Simulation summary

a single Pt adatom on Zn(0001) by r2SCAN+rVV10 => d_min(adatom–Zn) at the saddle point of the lowest-energy hopping path 2.35 Å, perpendicular height at the transition state for the most favourable hop, referenced to the clean surface's highest atom 1.54 Å, Bader partial charge at the lowest-barrier hop's transition state -0.77 e, abs(ms) of the adatom from Hirshfeld partitioning, saddle point of the lowest-barrier hop 0.00 μ_B